First-principles data

InScMgS₄ in #74, substitutional O on the S site (next to 1 In, 1 Mg and 2 Sc), 1 in 16
functional: BLYP
remark: doubtful: it includes the strain energy of another functional's geometry
substitution energy: -1.52 eV

GaAuBa₄ in #123, substitutional Y on the Ba site (next to 5 Ba and 4 Ga), 1 in 16
functional: PBEsol
substitution energy: 0.16 eV